{"compound": "isolated system of one neutral rhodium atom and one neutral thallium atom", "system": "lowest state found, E(AB) − E(A) − E(B)", "method": "scalar-relativistic CCSD(T)", "remark": "not checked against measurements; lacks spin-orbit coupling, which matters here", "interaction energy at a separation of 1.8 Å [eV]": 7.046, "interaction energy at a separation of 2 Å [eV]": 1.148, "interaction energy at a separation of 2.2 Å [eV]": -1.014, "interaction energy at a separation of 2.4 Å [eV]": -1.899}
{"compound": "isolated system of one neutral hydrogen atom and one neutral molybdenum atom", "system": "lowest state found, E(AB) − E(A) − E(B)", "method": "scalar-relativistic Hartree-Fock", "remark": "not checked against measurements", "interaction energy at a separation of 0.05 Å [eV]": 8006.4, "interaction energy at a separation of 0.07 Å [eV]": 5012.8, "interaction energy at a separation of 0.1 Å [eV]": 2935.9, "interaction energy at a separation of 0.125 Å [eV]": 2038.1, "interaction energy at a separation of 0.15 Å [eV]": 1479.7, "interaction energy at a separation of 0.2 Å [eV]": 863.0}
{"compound": "isolated system of one neutral silver atom and one neutral tantalum atom", "system": "lowest state found, E(AB) − E(A) − E(B)", "method": "scalar-relativistic Hartree-Fock", "remark": "not checked against measurements", "interaction energy at a separation of 0.4 Å [eV]": 7713.7, "interaction energy at a separation of 0.45 Å [eV]": 5328.5, "interaction energy at a separation of 0.5 Å [eV]": 3757.5, "interaction energy at a separation of 0.6 Å [eV]": 2019.1, "interaction energy at a separation of 0.7 Å [eV]": 1154.3, "interaction energy at a separation of 0.8 Å [eV]": 674.4}
{"compound": "isolated system of one neutral yttrium atom and one neutral lead atom", "system": "lowest state found, E(AB) − E(A) − E(B)", "method": "scalar-relativistic LDA", "remark": "not checked against measurements; lacks spin-orbit coupling, which matters here", "interaction energy at a separation of 1.1 Å [eV]": 185.1, "interaction energy at a separation of 1.2 Å [eV]": 123.5, "interaction energy at a separation of 1.3 Å [eV]": 83.46, "interaction energy at a separation of 1.4 Å [eV]": 56.75, "interaction energy at a separation of 1.5 Å [eV]": 38.21, "interaction energy at a separation of 1.6 Å [eV]": 25.43}
{"compound": "isolated system of one neutral silver atom and one neutral osmium atom", "system": "lowest state found, E(AB) − E(A) − E(B)", "method": "scalar-relativistic PBE0", "remark": "not checked against measurements; lacks spin-orbit coupling, which matters here", "interaction energy at a separation of 1.1 Å [eV]": 161.6, "interaction energy at a separation of 1.2 Å [eV]": 102.8, "interaction energy at a separation of 1.3 Å [eV]": 65.96, "interaction energy at a separation of 1.4 Å [eV]": 42.44, "interaction energy at a separation of 1.5 Å [eV]": 27.38, "interaction energy at a separation of 1.6 Å [eV]": 17.74}
{"compound": "isolated system of one neutral boron atom and one neutral oxygen atom", "system": "lowest state found, E(AB) − E(A) − E(B)", "method": "scalar-relativistic LDA", "remark": "not checked against measurements", "interaction energy at a separation of 0.05 Å [eV]": 8367.5, "interaction energy at a separation of 0.07 Å [eV]": 5369.4, "interaction energy at a separation of 0.1 Å [eV]": 3238.2, "interaction energy at a separation of 0.125 Å [eV]": 2293.7, "interaction energy at a separation of 0.15 Å [eV]": 1690.5, "interaction energy at a separation of 0.2 Å [eV]": 990.8}
{"compound": "isolated system of one neutral oxygen atom and one neutral thallium atom", "system": "lowest state found, E(AB) − E(A) − E(B)", "method": "scalar-relativistic MP2", "remark": "not checked against measurements", "interaction energy at a separation of 0.5 Å [eV]": 1016.2, "interaction energy at a separation of 0.6 Å [eV]": 564.1, "interaction energy at a separation of 0.7 Å [eV]": 326.7}
{"compound": "isolated system of one neutral chromium atom and one neutral silver atom", "system": "lowest state found, E(AB) − E(A) − E(B)", "method": "scalar-relativistic LDA", "remark": "not checked against measurements", "interaction energy at a separation of 1.2 Å [eV]": 50.95, "interaction energy at a separation of 1.3 Å [eV]": 33.24, "interaction energy at a separation of 1.4 Å [eV]": 20.87, "interaction energy at a separation of 1.5 Å [eV]": 12.88, "interaction energy at a separation of 1.6 Å [eV]": 7.666, "interaction energy at a separation of 1.8 Å [eV]": 1.944}